Computed values

Compound, Case, Theory, Remark, Result
(101)-oriented alpha-cristobalite SiO2 with 4.9 Q3 Si-OH surface sites per nm², "band of the skeletal bend at C bonded to Mo and O (mixed with the skeletal bend at Mo bonded to five C and O; torsion of OH bonded to Si; the 4th highest in wavenumber of 4 such; one mode per cell) at the reacting site after the step Mo(CO)6 → Mo(CO)5* + CO, slab model with a cell area of 1.6 nm²", rev-vdW-DF2, "such values missed their lab check in r2SCAN+rVV10; the product may have lower forms; less sure, as it couples to atoms that were held", harmonic wavenumber 317 cm-1
"hydroxylated m-HfO2(-111) surface (OH coverage: 2.3 nm⁻² terminal, 2.3 nm⁻² bridging)", "band of the symmetric In-C stretch of CH3 bonded to In (one mode per cell) at the reacting site after the step O-H* + InMe3 → O-InMe2* + CH4, slab model with a cell area of 1.3 nm²", GGA-PBEsol, such values missed their lab check in r2SCAN+rVV10; another conformer than in r2SCAN+rVV10; noisy force constants; the product may have lower forms, harmonic wavenumber 469 cm-1
wurtzite GaN, "vacancy–phosphorus complex (Vac_{Ga}–P_{N}), charge -3, Cs symmetry, local vibrational mode: the 3rd highest of 3, in a phonon gap", PBEsol at r2SCAN's lattice, "its lab check passed, but had no case like this", harmonic wavenumber 382 cm-1
bare Ru(0001) surface, "band of the rock of CH3 bonded to three Ru (6 modes per cell) at the reacting site after the step AlMe2* → AlMe* + Me* (earlier: AlMe3 monomer dissociates at its bond to Me), slab model with a cell area of 1.0 nm²", r2SCAN+rVV10, "such values missed their lab check in r2SCAN+rVV10; one Me had left the Al atom beforehand, which the equation doesn't show; the product may have lower forms", harmonic wavenumber (intensity-weighted mean) 459 cm-1; harmonic wavenumber with D in place of H 341 cm-1